Calculations on an O atom (bonded to 2 In and 2 Ga; to 1 In and 2 Ga without the defect; 2.83 Å from the defect) at interstitial H (charge -1; as a hydroxyl; nearest metals Ga at 2.4 Å, Ga at 2.5 Å, Zn at 2.5 Å, Zn at 2.7 Å and In at 2.9 Å) in amorphous InGaZnO4 of low density (5.53 g/cm³) with HSE06 on r2SCAN geometries (remark: such values missed their lab check; a learned potential made the glass; metals trap two of the electrons, and in HSE06 such forms are almost never as stable as charge +1; includes a lasting rearrangement of the glass; the sign means little, as η is near 1) yield a ¹⁷O QCC (C_Q) of 2.52 MHz.